ordered SrZr0.5Ti0.5O3 in C2/m, monoclinic, biaxially strained by -1.6% in the (001) plane by HSE06 → theoretical energy band gap 4.2 eV
InPSSe3 in P1, triclinic by PET-OMAD-S+D3(BJ) (machine-learned potential) → cell volume per atom 24 Å³ per atom
ordered Ba0.5Sr0.5BiBS4 in Cm, monoclinic by r2SCAN+D3(BJ) → hole eff. mass (directional harmonic avg.) 0.716 m_0
VNb2HfN4 in P3m1, trigonal by HSE12+SOC → DOS within ~0.2 eV of E_F 0.164 states/eV per atom
YB2 (yttrium diboride) in I4/mmm, tetragonal by HSE06 → DOS within ~0.2 eV of E_F 0.450 states/eV per atom, average v_F 6.292 10⁵ m/s
Ta4GeC2P in P-6m2, hexagonal by r2SCAN → formation energy -0.7 eV/atom
Mg2ZrO4 in Pbam by PET-MAD-S 1.6 (machine-learned potential) → Voigt–Reuss–Hill shear modulus 79.28 GPa, aggregate Young's modulus Y (VRH) 201.1 GPa, Poisson's ratio (Hill) 0.268, longitudinal wave speed c_L in a polycrystal 7.699 km/s, transverse sound velocity v_t of the polycrystalline aggregate 4.332 km/s, Debye temperature from elastic constants 636.8 K
InBi (indium monobismuthide) in P4/nmm, tetragonal by r2SCAN (remark: doubtful: it relaxed to a cell whose proportions differ from the given one's by over 8%) → DOS within ~0.4 eV of E_F 0.312 states/eV per atom
IrCo2 in P-6m2, hexagonal, constrained to the Ru2Ir lattice by PBEsol → DOS within ~0.2 eV of E_F 1.264 states/eV per atom, spin polarisation of the electronic states near the Fermi level -20.86 %, largest on-site spin moment 1.928 μB
InGa3PBi3 in Pmm2, orthorhombic by PBEsol → formation energy 0.0 eV/atom
GaAl2Ni3Fe3Ta3 in Imm2, orthorhombic by r2SCAN → magnetic moment per atom 0.5 Bohr magnetons per atom
B20 PtAl in P213 by PBEsol (remark: without LO-TO splitting) → highest Γ-point phonon frequency 345 cm⁻¹
ordered Sc4ZrZn0.5Hg0.5 in I4/mmm, tetragonal, under uniaxial strain of +2% in the [110] direction, other dimensions fixed by PET-OMAD-S (machine-learned potential) → wavenumber of the lowest-lying optical phonon at the Brillouin zone centre (negative if imaginary) 58.23 cm⁻¹
Al5GaSb5As in Cm, monoclinic by r2SCAN → cell volume per atom 28 Å³ per atom
GaInS3 in P2_1/m, monoclinic by HSE06+D3(BJ) → cell volume per atom 22 Å³ per atom
ordered In0.2Ga0.8Sb0.2P0.8 in Cm, monoclinic by PET-MAD-S 1.6+D3(BJ) (machine-learned potential) → Voigt–Reuss–Hill shear modulus 41.37 GPa, aggregate Young's modulus Y (VRH) 103.9 GPa, highest zone-center phonon frequency of the computed cell 378.5 cm⁻¹, energy of mixing ΔE_mix (reference states: InGa4Sb5 and InGa4P5, both in space group Imm2) 30.65 meV atom⁻¹, Poisson's ratio (Hill) 0.256, hardness (Vickers, empirical estimate) 6.246 GPa